Computed values

formula & system & theory & remark & E_slab+ads − E_slab − E_ads,free [eV] \\
\hline
SiMe3F adsorbed on α-cristobalite SiO2(101) with 4.9 single silanols per nm² & adsorbed as the whole molecule, 0.61 per square nanometre & r2SCAN+rVV10 & this method missed its lab check & -0.58 \\